Computed values

O-deficient site (V_O) with added H close to the a-HfO2/a-SiO2 interface, at a depth of 1.2 Å in amorphous HfO2 from interface 1 by hybrid DFT (HSE06) (remark: one site in one model; a metastable level; the passivant doesn't stay bonded at the defect; this method missed its lab check) -> transition level above valence band of amorphous HfO2 (+2/+1) 1.59 eV
H_i point defect near the interface of a-HfO2 on a-Al2O3, 4.5 Å from interface 2 in a-HfO2, bonded to 1 O for q = +1 and to 2 Hf for q = -1 by HISS (remark: one site in one model; a metastable level in HSE06; the H stays a proton, with its electrons on the stack's own atoms; the same calculation in HSE06 missed its lab check) -> transition level above valence band of amorphous HfO2 (+1/0) 5.41 eV